Task: estimate the DFT (r2SCAN) result for a neutral Sn vacancy in Sm4RhSn4 (C2/m) (remark: 4f moments left out).
Answer: vacancy-induced change in total magnetic moment 1.41 Bohr magnetons

Task: estimate the r2SCAN+rVV10 result for a neutral vacant germanium site in ScGeTe3 (P-31m, #162).
Answer: vacancy-induced change in total magnetic moment 0.00 Bohr magnetons

Task: estimate the DFT (r2SCAN) result for a neutral O vacancy in LaSc2O4 (Cmcm).
Answer: vacancy-induced change in total magnetic moment 0.00 Bohr magnetons

Q: What does DFT (r2SCAN) give for a neutral N vacancy in La2WN3 (Immm)?
A: The vacancy-induced change in total magnetic moment is 1.01 Bohr magnetons.

Task: estimate the DFT (PBEsol) result for a neutral vacant nitrogen site in hafnium(IV) nitride (Imma, #74).
Answer: vacancy-induced change in total magnetic moment 0.00 Bohr magnetons

Task: estimate the r2SCAN+U result for a neutral vacant oxygen site in lithium nickel oxide (C2/m, #12).
Answer: vacancy-induced change in total magnetic moment 2 Bohr magnetons

Q: What does DFT (r2SCAN) give for a neutral vacant carbon site in TiNb2C2 (R-3m, #166)?
A: The vacancy-induced change in total magnetic moment is 0.00 Bohr magnetons.

Q: What does DFT (r2SCAN) give for a neutral vacant oxygen site in RbBa3Sr4Ir4Ta4O24 (P-43m, #215)?
A: The vacancy-induced change in total magnetic moment is 1.14 Bohr magnetons.

Q: What does DFT (r2SCAN) give for a neutral vacant nitrogen site in KCa14B5N15 (P4/m, #83)?
A: The vacancy-induced change in total magnetic moment is -0.62 Bohr magnetons.

Q: What does DFT (r2SCAN) give for a neutral vacant nitrogen site in HfTaN3 (R3c, #161)?
A: The vacancy-induced change in total magnetic moment is 0.00 Bohr magnetons.

Q: What does DFT (r2SCAN) give for a neutral vacant rhodium site in Mg6Rh (Cmcm, #63)?
A: The vacancy-induced change in total magnetic moment is 0.00 Bohr magnetons.

Q: What does r2SCAN+rVV10 give for a neutral vacant sulfur site in Mg2WMo5S8 (P1, #1)?
A: The vacancy-induced change in total magnetic moment is 0.00 Bohr magnetons.

Q: What does DFT (PBEsol) give for a neutral vacant nitrogen site in BaHfN2 (P4/nmm, #129)?
A: The vacancy-induced change in total magnetic moment is 0.00 Bohr magnetons.

Q: What does DFT (r2SCAN) give for a neutral vacant nitrogen site in lanthanum tungsten nitride (R3c, #161)?
A: The vacancy-induced change in total magnetic moment is 0.00 Bohr magnetons.

Q: What does DFT (r2SCAN) give for a neutral vacant oxygen site in strontium zinc oxide (Pnma, #62)?
A: The vacancy-induced change in total magnetic moment is 0.00 Bohr magnetons.

Task: estimate the DFT (r2SCAN) result for a neutral vacant indium site in Tm4RhIn (F-43m, #216) (remark: 4f moments left out).
Answer: vacancy-induced change in total magnetic moment 0.00 Bohr magnetons

Q: What does DFT (r2SCAN) give for a neutral O vacancy in Sc4SbO4(AsO4)3 (P-4m2)?
A: The vacancy-induced change in total magnetic moment is 0.00 Bohr magnetons.

Task: estimate the DFT (r2SCAN) result for a neutral vacant titanium site in Ti3Ru5B2 (P4/mbm, #127).
Answer: vacancy-induced change in total magnetic moment 0.00 Bohr magnetons

Q: What does DFT (r2SCAN) give for a neutral vacant platinum site in Pt3In5 (I4/mmm, #139)?
A: The vacancy-induced change in total magnetic moment is 0.00 Bohr magnetons.

Task: estimate the DFT (r2SCAN) result for a neutral vacant nitrogen site in ScTiN (F-43m, #216).
Answer: vacancy-induced change in total magnetic moment 1.6 Bohr magnetons

Q: What does DFT (r2SCAN) give for a neutral vacant scandium site in La4Sc4PS10Cl (P1, #1)?
A: The vacancy-induced change in total magnetic moment is 1 Bohr magnetons.

Q: What does r2SCAN+U give for a neutral O vacancy in KNiH9C2O10 (P-1)?
A: The vacancy-induced change in total magnetic moment is 0.00 Bohr magnetons.

Task: estimate the DFT (r2SCAN) result for a neutral vacant nitrogen site in Li18ScHf3Zr5N17 (P1, #1).
Answer: vacancy-induced change in total magnetic moment 0.99 Bohr magnetons

Q: What does hybrid DFT (HSE06) give for a neutral vacant selenium site in wurtzite-stannite Cu2MgSiSe4?
A: The vacancy-induced change in total magnetic moment is 0.00 Bohr magnetons.